First-principles data

Task: estimate the derived from AMSET without the carriers' screening of phonons (r2SCAN's bands fitted to HSE06's, with spin-orbit coupling), and from the phonons' Boltzmann equation (r2SCAN+rVV10) result for Hg2GeTe4 (I-4, tetragonal) (temperature: 300).
Answer: maximum n-type thermoelectric figure of merit at 600 K (κL scaled from 300 K) 0.58